Simulation summary

| Crystal | Space group | Case | Theory | Remark | Result |
|---|---|---|---|---|---|
| rhombohedral lanthanum aluminate | R-3c | Sc-on-Al substitution (Sc_{Al}), chemical potentials referenced to the elemental phases | r2SCAN with HSE06 band edges | not checked against measurements | defect formation energy at mid-gap -0.37 eV; preferred defect charge q with the electron chemical potential at mid-gap 0.00 e |
| magnesium aluminate spinel | Fd-3m | Ta at an interstitial site (Ta_{i}), chemical potentials referenced to the elemental phases | r2SCAN with HSE06 band edges | a lower state may be missing; an unsure finite-size correction; not checked against measurements | defect formation energy at mid-gap 6.10 eV; preferred defect charge q with the electron chemical potential at mid-gap 4 e |
| HfZrO4 (HZO) | P-1 | Pd-on-Hf substitution (Pd_{Hf}), chemically ordered alloy, elemental reservoirs (Δμi = 0 for all species) | r2SCAN with HSE06 band edges | not checked against measurements | defect formation energy at mid-gap 10.74 eV; preferred defect charge q with the electron chemical potential at mid-gap -2 e |
| stibnite antimony trisulfide | - | As-on-Sb substitution (As_{Sb}), at the 4c position, 5 × S at ⟨d⟩ = 2.70 Å, Δμ = 0 for every species exchanged, relative to its elemental phase | HSE06 hybrid DFT | not checked against measurements | defect formation energy at mid-gap 0.40 eV; preferred defect charge q with the electron chemical potential at mid-gap 0.00 e; formation energy at the VBM for charge state 0 0.40 eV |
| Pb2ZrTiO6 (PZT 50/50) | R3m | Bi-on-Ti substitution (Bi_{Ti}), chemical potentials referenced to the elemental phases | r2SCAN with HSE06 band edges | not checked against measurements | defect formation energy at mid-gap 7.67 eV; preferred defect charge q with the electron chemical potential at mid-gap -1 e |
| Al7BN8 | Cm | Ir-on-B substitution (Ir_{B}), chemically ordered alloy, elemental reservoirs (Δμi = 0 for all species) | rev-vdW-DF2 with HSE06 band edges | not converged with the cell's size; not checked against measurements | defect formation energy at mid-gap 4.74 eV; preferred defect charge q with the electron chemical potential at mid-gap 0.00 e |
| InAlP2 | P-4m2 | Ru-on-Al substitution (Ru_{Al}), chemical potentials referenced to the elemental phases | r2SCAN with HSE06 band edges | not checked against measurements | defect formation energy at mid-gap 2.48 eV; preferred defect charge q with the electron chemical potential at mid-gap 0.00 e |
| α-germanium selenide | Pnma | Cl-on-Se substitution (Cl_{Se}), chemical potentials referenced to the elemental phases | HSE06 hybrid DFT | not checked against measurements | defect formation energy at mid-gap 0.02 eV |
| luzonite Ga3AlAs4 | P-43m | W-on-Ga substitution (W_{Ga}), chemically ordered alloy, elemental reservoirs (Δμi = 0 for all species) | rev-vdW-DF2 with HSE06 band edges | not checked against measurements | defect formation energy at mid-gap 3.66 eV; preferred defect charge q with the electron chemical potential at mid-gap 1 e |
| MgZnSe2 | P-4m2 | H at an interstitial site (H_{i}), chemically ordered alloy, elemental reservoirs (Δμi = 0 for all species) | rev-vdW-DF2 with HSE06 band edges | a lower state may be missing; not checked against measurements | defect formation energy at mid-gap 1.19 eV; preferred defect charge q with the electron chemical potential at mid-gap 1 e |
| wurtzite CdS | P63mc | interstitial Mn, with the pure elements as reservoirs | rev-vdW-DF2 with HSE06 band edges | a lower state may be missing; not checked against measurements | defect formation energy at mid-gap 0.81 eV; preferred defect charge q with the electron chemical potential at mid-gap 2 e |
| α-arsenic telluride | - | Mn-on-As substitution (Mn_{As}), at the 4i position with 6 Te nearest neighbours, average bond length 2.88 Å, with elemental reservoirs | r2SCAN+rVV10 with HSE06 band edges | not checked against measurements | defect formation energy at mid-gap -1.03 eV; preferred defect charge q with the electron chemical potential at mid-gap 0.00 e |
| YAl3N4 | Cm | Nb on Y's site, an ordered alloy, with the pure elements as reservoirs | HSE06 hybrid DFT | a hybrid suits this metal reservoir poorly; not checked against measurements | defect formation energy at mid-gap -0.13 eV; preferred defect charge q with the electron chemical potential at mid-gap 2 e; formation energy at the VBM for charge state +2 -3.86 eV; formation energy at the VBM for charge state +1 -1.25 eV; formation energy at the VBM for charge state 0 1.88 eV |
| YAG (YAG) | Ia-3d | Li-on-Y substitution (Li_{Y}), chemical potentials referenced to the elemental phases | r2SCAN with HSE06 band edges | not checked against measurements | defect formation energy at mid-gap 6.63 eV; preferred defect charge q with the electron chemical potential at mid-gap -2 e |
| Bi3SbTe6 | R-3m | As at an interstitial site (As_{i}), chemically ordered alloy, elemental reservoirs (Δμi = 0 for all species) | r2SCAN+rVV10 with HSE06 band edges | a lower state may be missing; not checked against measurements | defect formation energy at mid-gap 1.74 eV; preferred defect charge q with the electron chemical potential at mid-gap 3 e |
| Al4Sb3As | P-43m | Ru at an interstitial site (Ru_{i}), chemically ordered alloy, elemental reservoirs (Δμi = 0 for all species) | HSE06 hybrid DFT | a lower state may be missing; a hybrid suits this metal reservoir poorly; not checked against measurements | defect formation energy at mid-gap 1.36 eV; preferred defect charge q with the electron chemical potential at mid-gap 0.00 e; formation energy at the VBM for charge state +2 0.45 eV; formation energy at the VBM for charge state +1 0.73 eV; formation energy at the VBM for charge state 0 1.36 eV |
| rhombohedral Bi2Se3 | R-3m | H on Se's site, on the 6c site with 3 Bi neighbours at a mean 2.85 Å, with the pure elements as reservoirs | r2SCAN+rVV10 with HSE06 band edges | not checked against measurements | defect formation energy at mid-gap 1.85 eV; preferred defect charge q with the electron chemical potential at mid-gap 1 e |
| tetragonal lead titanate | P4mm | Au-on-Ti substitution (Au_{Ti}), chemical potentials referenced to the elemental phases | HSE06 hybrid DFT | a hybrid suits this metal reservoir poorly; not checked against measurements | defect formation energy at mid-gap 9.83 eV; preferred defect charge q with the electron chemical potential at mid-gap -3 e; formation energy at the VBM for charge state +1 11.68 eV; formation energy at the VBM for charge state 0 11.91 eV; formation energy at the VBM for charge state -1 12.20 eV; formation energy at the VBM for charge state -3 14.51 eV |
| GaAl3P4 | P-43m | Ge-on-P substitution (Ge_{P}), chemically ordered alloy, elemental reservoirs (Δμi = 0 for all species) | rev-vdW-DF2 with HSE06 band edges | not checked against measurements | defect formation energy at mid-gap 2.04 eV; preferred defect charge q with the electron chemical potential at mid-gap -1 e |
| zircon-type hafnium silicate | - | Au-on-Si substitution (Au_{Si}), chemical potentials referenced to the elemental phases | r2SCAN with HSE06 band edges | not converged with the cell's size; not checked against measurements | defect formation energy at mid-gap 11.63 eV; preferred defect charge q with the electron chemical potential at mid-gap -1 e |
| Ge4Se3S | P-1 | Y-on-Ge substitution (Y_{Ge}), chemically ordered alloy, 2i position bonded to 1 sulfur and 2 selenium atoms at 2.53 Å on average, referenced to the pure elemental phases | rev-vdW-DF2 with HSE06 band edges | not converged with the cell's size; not checked against measurements | defect formation energy at mid-gap -3.21 eV; preferred defect charge q with the electron chemical potential at mid-gap 1 e |
| Al2SbAs | P-4m2 | Mg-on-Al substitution (Mg_{Al}), chemically ordered alloy, elemental reservoirs (Δμi = 0 for all species) | r2SCAN+rVV10 with HSE06 band edges | not checked against measurements | defect formation energy at mid-gap 0.23 eV; preferred defect charge q with the electron chemical potential at mid-gap -1 e |
| cubic gallium phosphide | - | Bi-on-P substitution (Bi_{P}), chemical potentials referenced to the elemental phases | rev-vdW-DF2 with HSE06 band edges | not checked against measurements | defect formation energy at mid-gap 1.93 eV; preferred defect charge q with the electron chemical potential at mid-gap 0.00 e |
| 2H-molybdenum diselenide | - | Bi-on-Mo substitution (Bi_{Mo}), chemical potentials referenced to the elemental phases | rev-vdW-DF2 with HSE06 band edges | not converged with the cell's size; not checked against measurements | defect formation energy at mid-gap 4.61 eV; preferred defect charge q with the electron chemical potential at mid-gap -1 e |